Simulation summary

bilayer of α-In2Se3-type Al2Se3 (fourfold side down) in AbBcA CbBaC stacking, stacking listed bottom to top, anions in uppercase
functional: LDA
remark: not checked against measurements; rough, as the gap is nearly or fully closed
energy relative to AbBcA BaAcB stacking: 2.77 meV per unit cell
interlayer spacing between the facing atomic planes: 3.169 Å
electrostatic potential step (vacuum above minus below): -3242.4 mV
interlayer shear mode of rigid layers: 13.2 cm-1
interlayer breathing mode of rigid layers: 25.2 cm-1